First-principles data

| crystal | space group | experiment | method | remark | formation energy [eV per atom] |
|---|---|---|---|---|---|
| HfTi3O8 | P-4m2 | - | DFT (PBE) | - | -3.04 |
| SnSi4C5 | R3m | - | WC | doubtful: it includes the strain energy of another functional's geometry | 0.05 |
| CdHgS2 | P-4m2 | - | DFT (r2SCAN) | - | -0.52 |
| Sn2SiGeO8 | Pmmm | - | DFT (r2SCAN) | - | -2.03 |
| tetragonal Fe5Co2Pt2Mn | P4/mmm | - | DFT (PBEsol) | - | -0.03 |
| orthorhombic AlB7P8 | Pmm2 | - | r²SCAN+D3(BJ) | - | 0.09 |
| Nb2TiRuO8 | P2/m | - | DFT-LDA | doubtful: it includes the strain energy of another functional's geometry | -2.68 |
| ZrSnO4 | P-4m2 | - | DFT (PBE) | - | -2.45 |
| monoclinic BiSbS3 | Cm | - | PET-OMAD-S (machine-learned potential) | doubtful: it includes the strain energy of another functional's geometry | -0.28 |
| orthorhombic In3NSb2 | Immm | - | PET-OMAD-S (machine-learned potential) | doubtful: it includes the strain energy of another functional's geometry | 0.18 |
| monoclinic Si5GeP8 | Pm | - | PET-OMAD-S (machine-learned potential) | - | 0.02 |
| Ag5CuSn2 | Pm | - | PET-OMat-S (machine-learned potential) | - | 0.01 |
| Er4Eu2Al2Si7 | C2/m | - | PBE+U | - | -0.56 |
| Ge2SSe | R-3m | - | DFT (PBEsol) | - | -0.27 |
| strontiofluorite (strontium fluoride) | - | formation enthalpy = -1216.3 kJ/mol (298 K) | DFT (PBE) | - | -3.98 |
| trigonal In3GaSb4 | P3m1 | - | DFT (PBE) | doubtful: it includes the strain energy of another functional's geometry | -0.11 |
| orthorhombic HfZr3Se8 | Pmmm | - | DFT (PBEsol) | - | -1.03 |
| monoclinic RbMg4ScAs4 | P2/m | - | MACE-MPA-0 (machine-learned potential) | - | -0.65 |
| rhombohedral Rb2BiPb3 | R-3m | - | DFT (PBE) | doubtful: it includes the strain energy of another functional's geometry | -0.21 |
| monoclinic MgZn5Te6 | Cm | - | MACE-MPA-0 (machine-learned potential) | - | -0.56 |
| CuAu-ordered copper indium telluride | - | CuInTe2 (I-42d): formation enthalpy = -107.1 kJ/mol, or -0.2775 eV/atom | PET-OMat-S (machine-learned potential) | - | -0.28 |
| rhombohedral LiVS3 | R3c | - | DFT (PBE) | - | -0.76 |
| rhombohedral SrAg4Bi2 | R-3m | - | DFT (PBE) | - | -0.21 |
| tetragonal RhCoAl2 | P4/mmm | - | DFT (PBEsol) | - | -0.83 |